DFT results

[r²SCAN] rhombohedral ZnGa₂Al₄ in R3̄m, no. 166: 3p orbital population per Al atom (occupied states) = 2.1, normalized first moment of the occupied Al 3p projected density of states about E_F = -4.66 eV
[r2SCAN+rVV10] Tl3Y2CrSe6 in C2/m: 6s orbital population per Tl atom (occupied states) = 1.9, mean energy of the filled thallium 6s states measured from the valence band edge = -5.22 eV, 6p orbital population per Tl atom (occupied states) = 1.0, 4d orbital population per Y atom (occupied states) = 1.8, 3d orbital population per Cr atom (occupied states) = 4.7, mean energy of the filled chromium 3d states measured from the valence band edge = -2.70 eV
[r2SCAN+rVV10] cubic Cs₂TlPCl₆ in Fm3̄m, no. 225: 3p orbital population per Cl atom (occupied states) = 5.5, mean energy of the filled chlorine 3p states measured from the valence band edge = -3.93 eV
[r2SCAN+rVV10] orthorhombic CsLuFeS₃ in Cmcm, no. 63: 5p orbital population per Cs atom (occupied states) = 6.0, mean energy of the filled cesium 5p states measured from the valence band edge = -9.05 eV, 5d orbital population per Lu atom (occupied states) = 2.0, 4f orbital population per Lu atom (occupied states) = 14, mean energy of the filled lutetium 4f states measured from the valence band edge = -4.97 eV, 3d orbital population per Fe atom (occupied states) = 6.4
[r²SCAN] Zr2TiNi2Pd2As4 in Pm: 4d orbital population per Pd atom (occupied states) = 9.2, normalized first moment of the occupied Pd 4d projected density of states about E_F = -3.66 eV, 4s orbital population per As atom (occupied states) = 1.6, normalized first moment of the occupied As 4s projected density of states about E_F = -12.18 eV, 4p orbital population per As atom (occupied states) = 3.8, normalized first moment of the occupied As 4p projected density of states about E_F = -4.29 eV
[r²SCAN] VFeBeAl in F-43m: 3d orbital population per V atom (occupied states) = 4.0, mean energy of the filled vanadium 3d states measured from the valence band edge = -1.97 eV, 3d orbital population per Fe atom (occupied states) = 7.0, mean energy of the filled iron 3d states measured from the valence band edge = -1.84 eV, 3p orbital population per Al atom (occupied states) = 2.3, mean energy of the filled aluminum 3p states measured from the valence band edge = -3.73 eV
[r2SCAN+rVV10] monoclinic FrLiPbS₂ in C2/m, no. 12: 6s orbital population per Pb atom (occupied states) = 1.8, mean energy of the filled lead 6s states measured from the valence band edge = -6.97 eV, 6p orbital population per Pb atom (occupied states) = 1.8, 3p orbital population per S atom (occupied states) = 5.0, mean energy of the filled sulfur 3p states measured from the valence band edge = -1.59 eV
[r²SCAN] trigonal HfNbGaC in P3̄m1, no. 164: 4p orbital population per Ga atom (occupied states) = 2.2, normalized first moment of the occupied Ga 4p projected density of states about E_F = -2.55 eV, 2p orbital population per C atom (occupied states) = 3.2, normalized first moment of the occupied C 2p projected density of states about E_F = -4.05 eV
[r²SCAN] Ca2Pt4ZnGa3 in P-4m2: 4p orbital population per Ga atom (occupied states) = 2.5, normalized first moment of the occupied Ga 4p projected density of states about E_F = -3.55 eV
[r2SCAN+rVV10] tetragonal CuZn₂SnSe₄ in I4̄2m, no. 121: 5p orbital population per Sn atom (occupied states) = 1.9, 4p orbital population per Se atom (occupied states) = 4.9, normalized first moment of the occupied Se 4p projected density of states about E_F = -4.05 eV
[r²SCAN] G-phase Hf₆Ni₁₆Ge₇: 5d orbital population per Hf atom (occupied states) = 3.1, normalized first moment of the occupied Hf 5d projected density of states about E_F = -2.71 eV, 3d orbital population per Ni atom (occupied states) = 8.9, normalized first moment of the occupied Ni 3d projected density of states about E_F = -2.25 eV, 4s orbital population per Ge atom (occupied states) = 1.3, normalized first moment of the occupied Ge 4s projected density of states about E_F = -10.19 eV
[r2SCAN+U] Na3Li3Fe2F12 in Ia-3d: 3d orbital population per Fe atom (occupied states) = 5.5, mean energy of the filled iron 3d states measured from the valence band edge = -4.90 eV, 2p orbital population per F atom (occupied states) = 5.8, mean energy of the filled fluorine 2p states measured from the valence band edge = -1.96 eV
[r2SCAN+U] orthorhombic LaUPu₂O₈ in Pmmm, no. 47: 5d orbital population per La atom (occupied states) = 1.1, mean energy of the filled lanthanum 5d states measured from the valence band edge = -3.65 eV, 4f orbital population per La atom (occupied states) = 0.2, mean energy of the filled lanthanum 4f states measured from the valence band edge = -2.45 eV, 6d orbital population per U atom (occupied states) = 1.5, mean energy of the filled uranium 6d states measured from the valence band edge = -4.53 eV
[r²SCAN] rhombohedral CaCu₃S₃ in R3̄, no. 148: 3d orbital population per Cu atom (occupied states) = 9.7, normalized first moment of the occupied Cu 3d projected density of states about E_F = -2.22 eV, 3p orbital population per S atom (occupied states) = 5.1, normalized first moment of the occupied S 3p projected density of states about E_F = -3.73 eV
[r²SCAN] tetragonal La₂AgAu₄Zn₃ in P4̄m2, no. 115: 5d orbital population per La atom (occupied states) = 2.3, normalized first moment of the occupied La 5d projected density of states about E_F = -2.54 eV, 4f orbital population per La atom (occupied states) = 0.2, normalized first moment of the occupied La 4f projected density of states about E_F = -1.95 eV, 4d orbital population per Ag atom (occupied states) = 9.8, normalized first moment of the occupied Ag 4d projected density of states about E_F = -4.88 eV
[r²SCAN] orthorhombic V₆IrGa in Amm2, no. 38: 4p orbital population per Ga atom (occupied states) = 2.8, normalized first moment of the occupied Ga 4p projected density of states about E_F = -3.22 eV